Simulation summary

- HgMg4Se4Te (space group No. 44): PET-OMAD-S (machine-learned potential) formation energy -0.92 eV/atom
- CaNaSCl (space group R3m): rVV10 formation energy -2.06 eV/atom